Computed values

Formula, Case, Method, Result
transition structure of the aqueous acid hydrolysis (H3O⁺) of Hf-O in the HfF3-OHf(OH)3 model cluster of HfO2, "3 further explicit waters, etchant at 1 mol/L, hydrolysis; at this point: Hf-O breaks", B3LYP-D4/C-PCM, Hf–O(leaving group) distance 3.056 angstrom; imaginary-mode frequency νi (magnitude) 111 cm-1
first intermediate in the cleavage of the Hf–O bond of the HfO2 cluster model Hf(OH)3-OHf(OH)3 by HF2⁻ in water, "3 further explicit waters, etchant at 1 mol/L, a path on which the metal first binds the new group; at this point: with the bond whole and a new group other than water on the metal", B3LYP-D4/C-PCM, Hf–O(leaving group) distance 2.195 angstrom